Computed values

Crystal, Space group, Case, Theory, Remark, Result
zinc-blende ZnS, -, "Na interstitial, lowest-energy structure on the migration pathway", DFT-PBEsol, not checked against measurements, "triply degenerate eigenvalue of the elastic dipole tensor (q = +1, E_F = E_v, > 0 for dilatation of the crystal) 8.2 eV"
cubic aluminum arsenide, -, "In interstitial, lowest-energy structure on the migration pathway", DFT-r2SCAN, a rival form or path lies close; not checked against measurements, "triply degenerate eigenvalue of the elastic dipole tensor (q = +1, E_F = E_v, > 0 for dilatation of the crystal) 11.8 eV"
zinc-blende GaP, F-43m, "Hg on Ga's site, in its lowest form at each charge", DD-r2SCAN, not checked against measurements, "triply degenerate eigenvalue of the elastic dipole tensor (q = -1, E_F = E_v, > 0 for dilatation of the crystal) 4.7 eV"
rock-salt tantalum monocarbide, -, Ta-site Fe, DFT-r2SCAN, not checked against measurements, "principal value of the isotropic elastic dipole tensor, P (positive = expansive) -3.4 eV"
Nb (niobium metal), Im-3m, substitutional Rh impurity, DFT-PBEsol, this method missed its lab check, "principal value of the isotropic elastic dipole tensor, P (positive = expansive) -5.8 eV"
zinc-blende InP, F-43m, "Nb on In's site, in its lowest form at each charge", DFT-r2SCAN, -, "triply degenerate eigenvalue of the elastic dipole tensor (q = +2, E_F = E_v, > 0 for dilatation of the crystal) 0.4 eV"